Computed values

- Zn2BeO3 (zinc beryllium oxide) [Imm2]: r2SCAN electronic part of the relative permittivity at the r²SCAN level 3.77
- LuTiO3Br [C2/m]: r2SCAN electronic part of the relative permittivity at the r²SCAN level 4.63
- CuZn2AlS4 (copper zinc aluminum sulfide) [I-42m]: r2SCAN electronic part of the relative permittivity at the r²SCAN level 5.72
- AgC2O2 [P21/c]: r2SCAN electronic part of the relative permittivity at the r²SCAN level 4.25
- B-type yttrium oxide: r2SCAN electronic part of the relative permittivity at the r²SCAN level 4.03; vs experiment: Y2O3 (Ia-3): electronic permittivity 3.72 (square of refractive index)
- NaCaLuF6 (sodium calcium lutetium fluoride) [Imm2]: r2SCAN electronic part of the relative permittivity at the r²SCAN level 2.19
- TlCu11Nb4Te16 (thallium copper niobium telluride) [I-42m]: r2SCAN electronic part of the relative permittivity at the r²SCAN level 9.03
- Cu2InBS4 [I-4]: r2SCAN electronic part of the relative permittivity at the r²SCAN level 7.71
- ordered CdTe0.5Se0.5 [P-4m2]: r2SCAN electronic part of the relative permittivity at the r²SCAN level 7.11
- Ag7CuGa8Se8S8 [P1]: r2SCAN electronic part of the relative permittivity at the r²SCAN level 7.10
- BaGeO3 [P212121]: r2SCAN electronic part of the relative permittivity at the r²SCAN level 3.05
- NaZn2GaTe4 (sodium zinc gallium telluride) [I-42m]: r2SCAN electronic part of the relative permittivity at the r²SCAN level 7.19
- HgIn2Se3 (mercury indium selenide) [C2/m]: r2SCAN electronic part of the relative permittivity at the r²SCAN level 6.90
- Na3ScF6 [R3]: r2SCAN electronic part of the relative permittivity at the r²SCAN level 1.95
- Zn3BeO4 (zinc beryllium oxide) [I-42m]: r2SCAN electronic part of the relative permittivity at the r²SCAN level 3.89
- Ag2GaBSe4 [I-4]: r2SCAN electronic part of the relative permittivity at the r²SCAN level 7.95
- Ca2ZrO4 (calcium zirconium oxide) [Pbam]: r2SCAN electronic part of the relative permittivity at the r²SCAN level 3.83
- K2CdO2 (potassium cadmium oxide) [Pbcn]: r2SCAN electronic part of the relative permittivity at the r²SCAN level 3.34
- PtSnO4 [I41md]: r2SCAN electronic part of the relative permittivity at the r²SCAN level 6.49
- digallium pentatelluride [I4/m]: r2SCAN electronic part of the relative permittivity at the r²SCAN level 13.08
- wollastonite-1A (calcium metasilicate): r2SCAN electronic part of the relative permittivity at the r²SCAN level 2.71
- Mg2Al2Se4S [P-3m1]: r2SCAN electronic part of the relative permittivity at the r²SCAN level 5.20
- HgIn2Te4 (mercury indium telluride) [I-42m]: r2SCAN electronic part of the relative permittivity at the r²SCAN level 9.84; vs experiment: electronic permittivity 8.57 (defect stannite, single crystal, in the basal plane, 300 K, infrared reflectivity)
- Ag2CdIn2S5 [I-42d]: r2SCAN electronic part of the relative permittivity at the r²SCAN level 6.37